{"compound": "amorphous Ga-Zn oxide (Ga:Zn = 1:5)", "system": "O atom (bonded to 1 Ga and 3 Zn at 1.83 to 2.30 Å), defect-free, quenched sample 1", "method": "r²SCAN with semicore states", "remark": "such values missed their lab check; a learned potential made the glass", "quadrupole coupling C_Q of ¹⁷O [MHz]": 2.47}
{"compound": "SiHCl adsorption on Ni-terminated δ-Ni₂Si(100), axes ordered b < a < c", "method": "rev-vdW-DF2", "net Bader charge on the adsorbate [e]": 0.16, "work function change on adsorption (one adsorbate per 1.05 nm²) [eV]": 0.23, "highest harmonic wavenumber of the adsorbate [cm-1]": 1513}
{"compound": "gas-phase reaction Mo(CO)5 + C6H5OH → MoH(OC6H5)(CO)5", "system": "second reactant: a molecular model of a phenolic hydroxyl; surface modeled: an oxidised carbon mask, or a resist", "method": "transition-state theory with Eckart tunneling on ωB97M-V//ωB97X-D3(BJ)", "remark": "not checked against measurements", "log10 of the rate constant in cm³ molecule⁻¹ s⁻¹ (100 °C, high-pressure limit)": -26.1, "log10 of the rate constant in cm³ molecule⁻¹ s⁻¹ (200 °C, high-pressure limit)": -23.9, "log10 of the rate constant in cm³ molecule⁻¹ s⁻¹ (300 °C, high-pressure limit)": -22.3, "log10 of the rate constant in cm³ molecule⁻¹ s⁻¹ (400 °C, high-pressure limit)": -21.2}
{"compound": "reaction Mo((CH3)3CN)2(N(CH3)2)2(g) + 6 (CH3)3CNH2(g) → Mo(s) + 12 CH3CH2CH3(g) + 5 N2(g)", "method": "rev-vdW-DF2", "remark": "this method missed its lab check, putting depositions too far uphill", "electronic reaction energy [eV]": -1.68, "reaction free energy with each gas at 1 bar (200 °C) [eV]": -9.82, "reaction free energy with each gas at 1 bar (300 °C) [eV]": -11.35, "reaction free energy with each gas at 1 bar (400 °C) [eV]": -12.86}
{"compound": "O atom loss from gaseous PtO₃ to form PtO₂", "method": "ωB97M-V//ωB97X-D3(BJ)", "remark": "not checked against measurements", "bond dissociation energy at 0 K [eV]": 2.34}
{"compound": "the reaction O2* → 2 O* on Ru(0001) precovered with 2.9 C2H5 per nm²", "system": "1.02 nm² cell", "method": "optB88-vdW//rev-vdW-DF2", "remark": "the same calculation in rev-vdW-DF2 missed its lab check on clean surfaces' barriers; the layer rearranges into a higher form than its reference, and a lower one may exist; the search may have missed a lower arrangement of the layer; any barrier to entering the layer is left out; no saddle, as the path falls straight to the products", "energy of the proposed path's top relative to the gas-phase reactant [eV]": -2.28}
{"compound": "clean tungsten (110) surface", "system": "reaction HfCp2Me2 → Hf(C5H5)2Me* + Me* (HfCp2Me2 = bis(cyclopentadienyl)dimethylhafnium) at a full inhibitor layer of pyridine (bound by pyridine → C5H4N* + ½ H2; 4.7 per nm²), 1.48 nm² cell", "method": "optB88-vdW//r²SCAN+rVV10", "remark": "not checked against measurements; a higher saddle may lie on the way; the reference layer relaxed to a lower form", "transition-state energy (relative to the separated reactants) [eV]": 2.47, "activation barrier (from the adsorbed state) [eV]": 3.29, "shift of the transition-state energy by the inhibitor (inhibited less uninhibited surface, each at its best site) [eV]": 4.03}
{"compound": "EtSH adsorbed on bare β-Si3N4(0001)", "system": "coverage 0.67 per nm², intact", "method": "r²SCAN+rVV10", "remark": "the surface is metastable, as it has a lower form; at best metastable, as a reacted form is lower in r2SCAN+rVV10", "shortest bond from adsorbate S to surface Si [Å]": 2.28, "largest change in S-C bond length on adsorption [Å]": 0.021, "largest change in S-H bond length on adsorption [Å]": 0.011}
{"compound": "N on O's site in amorphous InGaZnO4", "system": "at an O site originally bonded to Ga at 1.83 Å, Zn at 1.93 Å, Zn at 1.96 Å, Fermi level at the conduction band minimum, against ½N2 and ½O2", "method": "DD-PBE0", "remark": "a learned potential made the glass; not checked against measurements, and a related check on crystals missed; one site in one model", "formation energy (charge -1) [eV]": 3.33}
{"compound": "zinc blende Al₀.₆₇Sc₀.₃₃N with O on 6.25% of the anion sites and compensating vacancies on 2.08% of the cation sites", "system": "stress-free, one quasi-random Al31Sc16N45O3 cell", "method": "r²SCAN+rVV10", "remark": "the same calculation in HSE06 missed its lab check", "computed band gap (counting any defect levels) [eV]": 2.35}
{"compound": "reaction Co(tmeda)Cl2* + Al(N(CH3)2)2* → Co(tmeda)Cl* + Al(N(CH3)2)2Cl* on Al/Co-terminated CoAl(110)", "system": "tmeda: tetramethylethylenediamine", "method": "harmonic transition-state theory on RPBE//rev-vdW-DF2", "remark": "may include the slab's own magnetism; close to its periodic image, so may depend on the cell's size; only an estimate, as no saddle converged", "log10 of the forward rate constant in s⁻¹ (200 °C, per site at unit coverages)": 0.4, "log10 of the forward rate constant in s⁻¹ (300 °C, per site at unit coverages)": 2.4, "log10 of the forward rate constant in s⁻¹ (400 °C, per site at unit coverages)": 3.8}
{"compound": "the gas-phase dissociative ionization e⁻ + W(CO)4(NCMe) → W(CO)3(NCMe) + CO⁺ + 2 e⁻", "system": "NCMe: acetonitrile", "method": "B2GP-PLYP-D3(BJ)//ωB97X-D3(BJ)", "remark": "not checked against measurements", "thermochemical threshold energy at 0 K [eV]": 15.95}